Calculated properties

monoclinic ZrO2, defect pair of F at the O position and Sr at the Zr position, charge 0, spin 1/2, on the O site with 3 Zr at a mean 2.09 Å, about C1 symmetry, nucleus: Zr with 7 O at 2.04 to 2.31 Å, 3.94 Å from the atom with the most spin by HSE06 (remark: this charge is never the stable one; the isotropic part is numerically unsure by about 3 MHz; the isotropic part lacks core polarization) → ⁹¹Zr isotropic hyperfine coupling constant -8.94 MHz